Crystal	Symmetry	Case	Theory	Remark	Surface energy σ [J m⁻²]
Ti2TaMo6	C2/m	(010) surface, 13.2 Å film	optB88-vdW	doubtful: it includes the strain energy of another functional's geometry	2.81
(001) Co8Mo surface	I4/mmm	7.0 Å film	EAM (force field)	-	2.04